Calculated properties

formula, symmetry, system, theory, result
Pd2Sb, Cmc21, -, DFT (r2SCAN), ε_2^inter(0.5 eV) 64; ε_2^inter(0.75 eV) 58; ε_2^inter(1 eV) 46; ε_2^inter(1.25 eV) 40; ε_2^inter(1.5 eV) 30; ε_2^inter(2 eV) 18
tetragonal strontium tin fluoride SrSnF4, "P4/nmm, #129", -, r²SCAN+rVV10, B_0 37 GPa
ZnCl2·3H2O, P-1, -, r²SCAN+SOC, VB spin splitting 0.00 meV; VB spin-splitting coefficient α 0.00 eV Å; conduction band spin-splitting energy 0.00 meV; SOC-induced spin-splitting parameter α (conduction band) 0.00 eV Å
MgSc3S4, I4/mmm, -, DFT (r2SCAN), ε_2^inter(0.5 eV) 5.7; ε_2^inter(0.75 eV) 29; ε_2^inter(1 eV) 25; ε_2^inter(1.25 eV) 7.7; ε_2^inter(1.5 eV) 4.2; ε_2^inter(2 eV) 2.0
β-Na2UO4, "Pbca, #61", -, DFT (r2SCAN), "effective hole mass along the crystallographic c axis 2.5 mₑ; a-axis hole mass m_h,a 3.4 mₑ; m_h* (∥ b) 5.4 mₑ"
tetragonal intermetallic Zr5AlPb2, "I4/mcm, #140", -, DFT (r2SCAN), V_zz at the Al nucleus 1.52 ×10²¹ V/m²; Al quadrupolar asymmetry parameter η_Q 0.00; magnitude of the Al quadrupole coupling constant 5.40 MHz; maximum aluminum nuclear quadrupole resonance (NQR) frequency 1.62 MHz; V_zz at the Pb nucleus 24.9 ×10²¹ V/m²; Pb quadrupolar asymmetry parameter η_Q 0.87
monoclinic Ag4SBr2, "P2_1/m, #11", -, r²SCAN+rVV10, m_h* (∥ b) 0.81 mₑ; effective mass of holes at 11° to the a-axis 1.8 mₑ; hole effective mass at 11° from the c* axis 6.7 mₑ
tetragonal intermetallic LaAcSn6, "P4/mmm, #123", 119Sn Mössbauer spectrum, DFT (r2SCAN), average Mössbauer isomer shift (IS) referenced to CaSnO3 or SnO2 2.51 mm/s
orthorhombic strontium magnesium germanide SrMgGe3, "Cmcm, #63", -, DFT (r2SCAN), unscreened Drude plasma frequency ħω_p 4.11 eV; smallest eigenvalue of the unscreened plasma frequency tensor 3.28 eV; first (lowest) plasmon energy 13.60 eV; fraction of incident sunlight absorbed by an opaque specimen 50 %; light transmittance τ_v of a 10 nm layer 32 %; hyperbolic bandwidth 0.00 eV
rhombohedral intermetallic V2WRu9, "R3m, #160", -, DFT (r2SCAN), ρλ product along the least favorable axis 9.56 ×10⁻¹⁶ Ω m²
orthorhombic samarium cobalt antimonide SmCoSb3, "Pbcm, #57", -, DFT (r2SCAN), NN Co–Sb separation 2.56 Å; nearest-neighbour Sb–Sb distance 3.00 Å; NN Sm–Sb separation 3.19 Å
orthorhombic intermetallic MgIrZn, "Imma, #74", -, DFT (r2SCAN), theoretical band gap with SOC 0.00 eV
monoclinic sodium barium cerium selenide Na2BaCeSe4, "P2/m, #10", -, r²SCAN+rVV10 shifted to the HSE06 gap, long-wavelength index of refraction 2.44; optical dielectric constant 5.97; refractive index at 589 nm 3.01; optical birefringence (λ → ∞) 0.230; birefringence value (Δn) at λ = 589 nm 0.708; direct absorption edge (α = 1 μm⁻¹) 1.79 eV
Tl2Ag2UTe4, C2/m, -, r²SCAN+rVV10, U 5f orbital occupancy per atom 3.0; VBM-referenced center of mass of the occupied U 5f partial DOS -0.66 eV; Te 5s orbital occupancy per atom 1.7; VBM-referenced center of mass of the occupied Te 5s partial DOS -10.91 eV; Te 5p orbital occupancy per atom 4.4; VBM-referenced center of mass of the occupied Te 5p partial DOS -2.31 eV
trigonal rubidium calcium magnesium fluoride Rb3CaMg2F9, "P-3m1, #164", -, DFT (r2SCAN), effective mass of holes in the a–b plane 5.0 mₑ; effective hole mass along the crystallographic c axis 5.8 mₑ
triclinic silver zinc gallium sulfide AgZn3GaS5, "P1, #1", -, DFT (r2SCAN), B_0 74 GPa